First-principles data

DFT (PBEsol) predicts that ordered AlAs₀.₂₅P₀.₇₅ [P4̄3m] has a formation energy per atom of -0.5 eV atom⁻¹. PET-OMat-S (machine-learned potential) gives the In₂CS (112̄0) surface [R3m] (7.7 Å slab) a surface energy of 0.7 J m⁻². SevenNet-0 (machine-learned potential) gives yttrium scandium indium nitride (YSc₂In₂N₅) [Immm] a V/N of 13 Å³/atom. DFT (r2SCAN) gives the C (101̄1) surface [R3̄] (3.9-Å-thick slab passivated with hydrogen) a surface energy γ relative to the bulk crystal and gas-phase H₂ of -1.676 J m⁻². DFT (PBE) gives the point defect As_Se in a sheet of Mo₂S₂SeTe (16.7% As-doped) a separation of the outermost nuclei along the surface normal of 3.454 Å, an average nearest-neighbor distance at the 3-coordinate dopant site of 2.582 Å and a per-atom area change ΔA/A_0 of 0.741 %. DFT (PBE) gives the intermetallic Li₂Au₃Sn (010) surface [C2/m] (8.4 Å slab) a mean distance to the closest neighbouring atom of 2.759 Å, a slab thickness between the outermost nuclei of 6.617 Å and a separation of the closest pair of atoms of 2.720 Å. DFT (LDA) predicts that the (100) surface of FeB-type TiSi [Pnma] (16.3 Å film) has a DOS within ~0.2 eV of E_F of 0.541 states/eV per atom. hybrid DFT (HSE06) gives low cristobalite (SiO₂) a theoretical bandgap energy of 7.3 eV. When SiO2 (hexagonal, P3121) is measured, the band gap is 8.9 eV (direct). RPBE predicts that SiGe₂N₄ [P2₁/m] has an electron effective mass of 0.34 m_0. SevenNet-0 (machine-learned potential) gives Hf substituting for Zr in ZrN [I4/mmm] (under +3% of biaxial strain in the (001) plane, 1 in 16) a ΔE_sub of -0.2 eV. DFT (PBE) gives a thin (100)-oriented layer of intermetallic ZrAl₃ (approximately 8 Å thick, with Co on the outermost Al sites) a total magnetic moment per atom of 0.1 Bohr magnetons per atom. WC gives the point defect Al_In in L21 LuAu₂In (25% Al-doped) a DOS within ~0.4 eV of E_F of 0.360 states/eV per atom.